Computed values

compound	case	method	remark	C_Q(¹⁷O) [MHz]	EFG asymmetry parameter η
InGaZnO4 (amorphous, quench rate = 270 K/ps)	O atom (of a hydroxyl; neighbours In at 2.31 Å (which has 4 O), In at 2.40 Å (6 O), In at 2.46 Å (7 O), In at 2.57 Å (6 O); H at 0.976 Å; 0.98 Å from the defect) at interstitial H (charge -1; as a hydroxyl; nearest metals Zn at 2.3 Å, In at 2.5 Å, In at 2.6 Å, In at 2.7 Å and In at 2.9 Å)	LAK on r2SCAN geometries	such values missed their lab check; a learned potential made the glass; metals trap two of the electrons, and in HSE06 such forms are almost never as stable as charge +1	-5.43	0.27